Simulation summary

formula & symmetry & system & method & result \\
\hline
AlGa$_{2}$In$_{2}$As$_{5}$ & R3m & -0.5% uniaxial strain along [11-20] & PET-OMat-S (machine-learned potential) & ΔE vs. the undeformed cell 0.164 meV per atom; uniaxial tensile stress (negative in compression) -0.405 GPa \\
TlSe-type GaInSe$_{2}$ & I4/mcm & -4.5% biaxial strain in the (100) plane & rVV10 & ΔE vs. the undeformed cell 24.35 meV per atom; direction-averaged in-plane stress σ$_{ip}$ (positive for tension) -3.371 GPa \\
wurtzite InP & P63mc & -1% uniaxial strain along [0001] & PET-MAD-S 1.6 (machine-learned potential) & ΔE vs. the undeformed cell 0.898 meV per atom; uniaxial tensile stress (negative in compression) -1.117 GPa \\
TiSi4C5 & R3m & -2.4% biaxial strain in the (11-20) plane & GGA-PBE & ΔE vs. the undeformed cell 19.17 meV per atom; direction-averaged in-plane stress σ$_{ip}$ (positive for tension) -11.74 GPa \\
strontium stannate (SrSnO$_{3}$) & Imma & +1.5% biaxial strain in the (001) plane & GGA-PBE & ΔE vs. the undeformed cell 4.567 meV per atom; direction-averaged in-plane stress σ$_{ip}$ (positive for tension) 3.623 GPa \\
Ti$_{2}$ZrBa$_{3}$O$_{9}$ & P4mm & -1.2% biaxial strain in the (001) plane & CHGNet 0.3.0 (machine-learned potential) & ΔE vs. the undeformed cell 1.877 meV per atom; direction-averaged in-plane stress σ$_{ip}$ (positive for tension) -1.756 GPa \\
WSSe & P-3m1 & +2% biaxial strain in the (0001) plane & PBE+D3(BJ) & ΔE vs. the undeformed cell 11.46 meV per atom; direction-averaged in-plane stress σ$_{ip}$ (positive for tension) 4.956 GPa \\
GeSi$_{2}$O$_{6}$ & C2 & +3% shear strain between [010] and [100] & rigid-ion Morse (force field) & ΔE vs. the undeformed cell 1.369 meV per atom; shear component of the stress tensor 1.064 GPa \\
cubic BaZrO3 & Pm-3m & +1.6% uniaxial strain along [111], other dimensions held & rigid-ion Morse (force field) & ΔE vs. the undeformed cell 3.346 meV per atom; uniaxial tensile stress (negative in compression) 4.478 GPa \\
In$_{4}$Sb$_{3}$Bi & Pmm2 & +1.5% shear strain between [010] and [001] & GGA-PBE & ΔE vs. the undeformed cell 0.568 meV per atom; shear component of the stress tensor 0.324 GPa \\
CdHgS2 & R3m & +0.5% uniaxial strain along [11-20] & Stillinger-Weber (force field) & ΔE vs. the undeformed cell 0.175 meV per atom; uniaxial tensile stress (negative in compression) 0.436 GPa \\
AlGa$_{3}$O$_{6}$ & Cm & +0.8% biaxial strain in the (001) plane & GFN1-xTB (tight binding) & ΔE vs. the undeformed cell 1.093 meV per atom; direction-averaged in-plane stress σ$_{ip}$ (positive for tension) 1.947 GPa \\
AlIn$_{2}$ScO$_{6}$ & R3 & -2.4% biaxial strain in the (0001) plane & MACE-MPA-0+D3(BJ) (machine-learned potential) & ΔE vs. the undeformed cell 15.66 meV per atom; direction-averaged in-plane stress σ$_{ip}$ (positive for tension) -9.367 GPa \\
chalcopyrite copper gallium telluride & - & +0.8% biaxial strain in the (001) plane & PW91 & ΔE vs. the undeformed cell 0.824 meV per atom; direction-averaged in-plane stress σ$_{ip}$ (positive for tension) 0.559 GPa \\
Ti3MoCo2 & Fmm2 & +3% uniaxial strain along [100], other dimensions held & SevenNet-0 (machine-learned potential) & ΔE vs. the undeformed cell 7.827 meV per atom; uniaxial tensile stress (negative in compression) 5.647 GPa \\
zinc-blende cadmium sulfide & - & -1.5% biaxial strain in the (111) plane & SevenNet-l3i5 (machine-learned potential) & ΔE vs. the undeformed cell 3.165 meV per atom; direction-averaged in-plane stress σ$_{ip}$ (positive for tension) -1.299 GPa \\